PdPt4 (space group I4/m); DFT-r2SCAN; shear elastic modulus: 57 GPa; modulus of elasticity in tension: 159 GPa
tetragonal AgHg2GaTe4 (space group I-42m); Boltzmann equation in r2SCAN+rVV10; wave-like tunneling fraction of the lattice thermal conductivity at 300 K from the Boltzmann transport equation with r2SCAN: 17.57 %; κL,max/κL,min at 300 K (r2SCAN, BTE): 1.47; lattice contribution to the thermal conductivity along the least conducting axis at 300 K, calculated by solving the BTE with the r²SCAN functional: 0.40 W/m-K; r2SCAN BTE mode-averaged phonon linewidth normalized by frequency at 300 K: 6.99 %; lattice thermal conductivity (κxx + κyy + κzz)/3 at 300 K (r2SCAN, BTE): 0.53 W/m-K
orthorhombic La2YIr (space group Pnma); r2SCAN, for the best-conducting or the mean polarisation; lowest plasmon energy (best-conducting or mean polarization): 10.99 eV
Bi4Te3Se3 (space group R3m), temperature: 600, bands: hse06; Boltzmann transport at a constant relaxation time (r2SCAN's bands fitted to HSE06's, with spin-orbit coupling); undoped Seebeck coefficient at 600 K: 142 μV/K
rhombohedral MgAg3In3 (space group R3m); DFT-r2SCAN; mean atomic volume: 21 A^3/atom
orthorhombic MnFeGa (space group Pnma); DFT-r2SCAN; enthalpy of formation: -0.2 eV/atom
monoclinic MgCd2Te3 (space group Cc); DFT-HSE06 (remark: with a line 94% as strong at 50 cm⁻¹); wavenumber of the strongest Raman band above 50 cm⁻¹ at the HSE06 level: 58 cm-1
monoclinic Tl2Mn3S6 (space group C2/m); time-dependent r2SCAN; energy of the dominant peak in the electron energy-loss spectrum from time-dependent DFT: 20.1 eV
tetragonal AgCuHgGeS4 (space group I-4); DFT-r2SCAN; shear elastic modulus: 22 GPa; modulus of elasticity in tension: 59 GPa
ZnAlSbTe (space group Pmn21); DFT-HSE06; calculated lowest direct bandgap: 2.11 eV; calculated band gap with SOC: 1.89 eV; calculated density: 4.86 g/cc; signed distance to the hull of all other phases (positive above): 11 meV per atom
rhombohedral Cu2CdSn3S8 (space group R-3m); DFT-r2SCAN; r2SCAN-BTE κl ∥ a at 300 K: 5.04 W/m-K; lattice thermal conductivity along the b axis at 300 K (BTE, r2SCAN): 5.04 W/m-K; κL along c at 300 K (r2SCAN-BTE): 1.51 W/m-K; thermal-conductivity-weighted median phonon mean free path at 300 K from r2SCAN BTE calculations: 81.9 nm; isotropic average of the lattice thermal conductivity tensor at 300 K without isotopic disorder (phonon Boltzmann equation, r2SCAN meta-GGA): 3.91 W/m-K; proportion of heat-carrying phonon scattering due to four-phonon interactions in an r2SCAN BTE calculation at 300 K: 8.5 %
monoclinic Mg2Ge2As3P (space group C2), gap: own, wavelength: 800, thickness: 500; DFT-r2SCAN; calculated absorption onset offset E_onset − Eg: 0.19 eV; calculated Kane energy EP of the lowest direct interband transition: 4.06 eV; n(800 nm): 3.22; optical birefringence at 800 nm: 0.100